PBEsol on HSE06 geometries gives the (Co_i + B_Si) complex in silicon (charge 0, spin 1, about C3v symmetry, nucleus: Si with 4 Si at 2.35 to 2.36 Å, 4.54 Å from the atom with the most spin, mean of 3 alike) a ∫(ρ↑ − ρ↓) dV over the atom's Voronoi cell of 0.009 electrons. harmonic transition-state theory on RPBE//rev-vdW-DF2 predicts that the elementary step NbI5* + SiCl3* → NbI4* + SiCl3I* on Si-terminated NbSi2(10-12) (remark: the surface itself rearranges; further bonds break past the saddle) has a log10(k_rev/s⁻¹) at 300 °C, per site at unit coverages of 3.2.